First-principles data

According to r²SCAN, Y5SbS4 (Immm) has a mean Bader charge (Y) of 1.73 e, a mean Bader charge (Sb) of -1.84 e and a mean Bader charge (S) of -1.70 e. At the r²SCAN level, CaNiIn₄ (Pmma) shows a mean Bader charge (Ca) of 1.36 e, a mean Bader charge (Ni) of -0.63 e and a mean Bader charge (In) of -0.18 e. At the r2SCAN+rVV10 level, C₁₂H₁₄Cl₄N₄O₂Pt (P1̄) shows a mean Bader charge (Pt) of 0.62 e, a mean Bader charge (C) of 0.44 e, a mean Bader charge (O) of -1.24 e, a mean Bader charge (N) of -1.34 e, a mean Bader charge (H) of 0.29 e and a mean Bader charge (Cl) of -0.55 e. At the r2SCAN+rVV10 level, MnGaSn₂S₅ (Cmc2₁) shows a mean Bader charge (Mn) of 1.30 e, a mean Bader charge (Ga) of 1.31 e, a mean Bader charge (Sn) of 1.11 e and a mean Bader charge (S) of -0.96 e. At the r²SCAN level, Mg₃HfZr₁₂ (P4/mmm) shows a mean Bader charge (Mg) of 1.41 e, a mean Bader charge (Hf) of -0.33 e and a mean Bader charge (Zr) of -0.33 e. According to r²SCAN, Cu₁₂Zn₃Ga (P4/mmm) has a mean Bader charge (Cu) of -0.08 e, a mean Bader charge (Zn) of 0.23 e and a mean Bader charge (Ga) of 0.25 e. According to r²SCAN, La₃Ti₂N₆ (I4/mmm) has a mean Bader charge (La) of 1.91 e, a mean Bader charge (Ti) of 1.97 e and a mean Bader charge (N) of -1.61 e. According to r²SCAN, ordered W₀.₄Mo₀.₆ (I4/mmm) has a mean Bader charge (W) of -0.09 e and a mean Bader charge (Mo) of 0.06 e. According to r²SCAN, Fe₁₂GaSi₃ (R3̄m) has a mean Bader charge (Fe) of 0.05 e, a mean Bader charge (Ga) of -0.02 e and a mean Bader charge (Si) of -0.17 e. According to r2SCAN+rVV10, C₆H₁₄Cl₂N₂O₂Zn (P1̄) has a mean Bader charge (N) of -0.77 e, a mean Bader charge (H) of 0.14 e, a mean Bader charge (Zn) of 1.20 e, a mean Bader charge (C) of 0.21 e, a mean Bader charge (O) of -0.76 e and a mean Bader charge (Cl) of -0.68 e. At the r2SCAN+U level, FeScO3 (P63cm) shows a mean Bader charge (Fe) of 1.88 e, a mean Bader charge (Sc) of 2.12 e and a mean Bader charge (O) of -1.33 e. According to r²SCAN, Ti5Ru6Sb (Immm) has a mean Bader charge (Ti) of 1.45 e, a mean Bader charge (Ru) of -1.24 e and a mean Bader charge (Sb) of 0.14 e. According to r2SCAN+rVV10, K4HCl2F (P2/m) has a mean Bader charge (K) of 0.83 e, a mean Bader charge (H) of -0.77 e, a mean Bader charge (Cl) of -0.84 e and a mean Bader charge (F) of -0.88 e. According to r2SCAN+rVV10, ordered Cs₀.₅K₂.₅OI (Cmmm) has a mean Bader charge (Cs) of 0.73 e, a mean Bader charge (K) of 0.79 e, a mean Bader charge (O) of -1.52 e and a mean Bader charge (I) of -0.82 e. At the r²SCAN level, ScZrNi₂Sb₂ (I4̄2d) shows a mean Bader charge (Sc) of 1.53 e, a mean Bader charge (Zr) of 1.53 e, a mean Bader charge (Ni) of -0.83 e and a mean Bader charge (Sb) of -0.70 e. At the r²SCAN level, Gd₃YAl₄O₁₂ (Pm) shows a mean Bader charge (Gd) of 2.16 e, a mean Bader charge (Y) of 2.24 e, a mean Bader charge (Al) of 2.59 e and a mean Bader charge (O) of -1.59 e. According to r2SCAN+rVV10, Th₂AmAs₃ (Immm) has a mean Bader charge (Th) of 1.90 e, a mean Bader charge (Am) of 1.32 e and a mean Bader charge (As) of -1.71 e. At the r²SCAN level, Pu2H4Se (R-3m) shows a mean Bader charge (Pu) of 1.76 e, a mean Bader charge (H) of -0.59 e and a mean Bader charge (Se) of -1.16 e. According to r²SCAN, Ac₃Al₄Si₆ (P3̄m1) has a mean Bader charge (Ac) of 1.56 e, a mean Bader charge (Al) of 1.74 e and a mean Bader charge (Si) of -1.94 e. At the r²SCAN level, Y₂RhCu (Fm3̄m) shows a mean Bader charge (Y) of 1.57 e, a mean Bader charge (Rh) of -2.00 e and a mean Bader charge (Cu) of -1.14 e. At the r²SCAN level, GdPt₂Ge₂ (P4/nmm) shows a mean Bader charge (Gd) of 1.71 e, a mean Bader charge (Pt) of -1.17 e and a mean Bader charge (Ge) of 0.31 e. According to r²SCAN, ZrVFe (Amm2) has a mean Bader charge (Zr) of 1.18 e, a mean Bader charge (V) of -0.12 e and a mean Bader charge (Fe) of -1.06 e. According to r²SCAN, Sr3PoO6 (P21/c) has a mean Bader charge (Sr) of 1.62 e, a mean Bader charge (Po) of 2.98 e and a mean Bader charge (O) of -1.31 e. According to r²SCAN, Hf₄Ni₇Ge₆ (Im3̄m) has a mean Bader charge (Hf) of 1.67 e, a mean Bader charge (Ni) of -0.44 e and a mean Bader charge (Ge) of -0.60 e. According to r2SCAN+rVV10, AgZn2InTe4 (I-42m) has a mean Bader charge (Ag) of 0.12 e, a mean Bader charge (Zn) of 0.60 e, a mean Bader charge (In) of 0.83 e and a mean Bader charge (Te) of -0.54 e. According to r²SCAN, LaIrP2 (R-3m) has a mean Bader charge (La) of 1.59 e, a mean Bader charge (Ir) of -0.30 e and a mean Bader charge (P) of -0.65 e. At the r²SCAN level, PbUHfO₆ (P3̄1c) shows a mean Bader charge (Pb) of 1.53 e, a mean Bader charge (U) of 2.96 e, a mean Bader charge (Hf) of 2.67 e and a mean Bader charge (O) of -1.20 e. According to r²SCAN, LaYRhPd (Amm2) has a mean Bader charge (La) of 1.31 e, a mean Bader charge (Y) of 1.62 e, a mean Bader charge (Rh) of -1.54 e and a mean Bader charge (Pd) of -1.39 e. At the r2SCAN+rVV10 level, La6Sb5S (C2/m) shows a mean Bader charge (La) of 1.60 e, a mean Bader charge (Sb) of -1.63 e and a mean Bader charge (S) of -1.46 e. At the r²SCAN level, WRh3Zn2 (P4/mmm) shows a mean Bader charge (W) of 0.87 e, a mean Bader charge (Rh) of -0.57 e and a mean Bader charge (Zn) of 0.42 e. According to r²SCAN, La₂Ni₃IrP₄ (P4̄m2) has a mean Bader charge (La) of 1.57 e, a mean Bader charge (Ni) of 0.01 e, a mean Bader charge (Ir) of -0.64 e and a mean Bader charge (P) of -0.63 e. According to r²SCAN, Cs₃HgH₅ (I4/mcm) has a mean Bader charge (Cs) of 0.79 e, a mean Bader charge (Hg) of 0.07 e and a mean Bader charge (H) of -0.48 e.